Ga-Sn compound GaSn (Cmcm, no. 63) | r2SCAN | ε2 at 3 eV excluding the intraband (Drude) term 7.0 | ε2 at 5 eV excluding the intraband (Drude) term 2.5
Sc-Ni-Ir-Sn compound Sc3NiIr2Sn3 (P-62m, no. 189) | r2SCAN | ε2 at 0.5 eV excluding the intraband (Drude) term 35 | ε2 at 0.75 eV excluding the intraband (Drude) term 17 | ε2 at 1 eV excluding the intraband (Drude) term 15 | ε2 at 1.25 eV excluding the intraband (Drude) term 26 | ε2 at 1.5 eV excluding the intraband (Drude) term 30 | ε2 at 2 eV excluding the intraband (Drude) term 19
Sr-Au compound SrAu (Cmcm, no. 63) | r2SCAN | ε2 at 3 eV excluding the intraband (Drude) term 6.8 | ε2 at 5 eV excluding the intraband (Drude) term 4.6
palladium germanide (Pd3Ge) (Immm, no. 71) | r2SCAN | ε2 at 3 eV excluding the intraband (Drude) term 9.2 | ε2 at 5 eV excluding the intraband (Drude) term 6.2
Pd-Ti-In compound Pd2TiIn (Fm-3m, no. 225) | r2SCAN | ε2 at 3 eV excluding the intraband (Drude) term 12 | ε2 at 5 eV excluding the intraband (Drude) term 7.3
Ru-Pd compound RuPd8 (I4/mmm, no. 139) | r2SCAN | ε2 at 0.5 eV excluding the intraband (Drude) term 78 | ε2 at 0.75 eV excluding the intraband (Drude) term 63 | ε2 at 1 eV excluding the intraband (Drude) term 63 | ε2 at 1.25 eV excluding the intraband (Drude) term 50 | ε2 at 1.5 eV excluding the intraband (Drude) term 40 | ε2 at 2 eV excluding the intraband (Drude) term 24
rhodium iridium zinc germanide (RhIrZnGe) (F-43m, no. 216) | r2SCAN | ε2 at 3 eV excluding the intraband (Drude) term 14 | ε2 at 5 eV excluding the intraband (Drude) term 7.5
Sc-Ag-In compound Sc2Ag3In3 (Pmmm, no. 47) | r2SCAN | ε2 at 0.5 eV excluding the intraband (Drude) term 89 | ε2 at 0.75 eV excluding the intraband (Drude) term 51 | ε2 at 1 eV excluding the intraband (Drude) term 30 | ε2 at 1.25 eV excluding the intraband (Drude) term 17 | ε2 at 1.5 eV excluding the intraband (Drude) term 12 | ε2 at 2 eV excluding the intraband (Drude) term 11
Ca-Au-Al-Sn compound Ca2Au4Al3Sn (P-4m2, no. 115) | r2SCAN | ε2 at 3 eV excluding the intraband (Drude) term 8.1 | ε2 at 5 eV excluding the intraband (Drude) term 5.7
hafnium tantalum ruthenium boride (Hf2TaRu5B2) (P4/mbm, no. 127) | r2SCAN | ε2 at 3 eV excluding the intraband (Drude) term 28 | ε2 at 5 eV excluding the intraband (Drude) term 16
Ta-V-Mn compound TaVMn2 (Pmma, no. 51) | r2SCAN | ε2 at 0.5 eV excluding the intraband (Drude) term 42 | ε2 at 0.75 eV excluding the intraband (Drude) term 39 | ε2 at 1 eV excluding the intraband (Drude) term 34 | ε2 at 1.25 eV excluding the intraband (Drude) term 28 | ε2 at 1.5 eV excluding the intraband (Drude) term 26 | ε2 at 2 eV excluding the intraband (Drude) term 26
platinum zinc antimonide (Pt12ZnSb3) (P4/mmm, no. 123) | r2SCAN | ε2 at 0.5 eV excluding the intraband (Drude) term 25 | ε2 at 0.75 eV excluding the intraband (Drude) term 24 | ε2 at 1 eV excluding the intraband (Drude) term 19 | ε2 at 1.25 eV excluding the intraband (Drude) term 20 | ε2 at 1.5 eV excluding the intraband (Drude) term 25 | ε2 at 2 eV excluding the intraband (Drude) term 32